DFT results

| Crystal | System | Theory | Remark | ²H quadrupolar coupling constant (C_Q) [MHz] | EFG asymmetry parameter η |
|---|---|---|---|---|---|
| amorphous InGaZnO<sub>4</sub> with a low mass density of 5.53 g cm⁻³ | H atom (neighbours Ga at 1.62 Å (which has 3 O), In at 2.11 Å (5 O); nearest O at 2.73 and 2.77 Å) at an O vacancy holding two H (charge +2; as one H on metal and a hydroxyl; the missing O was bonded to 3 In and 1 Ga; nearest metals Ga at 1.9 Å, In at 2.3 Å, In at 2.4 Å, In at 2.6 Å and In at 3.5 Å) | r2SCAN | such values missed their lab check, which had only other elements; a learned potential made the glass; includes a lasting rearrangement of the glass | 0.065 | 0.24 |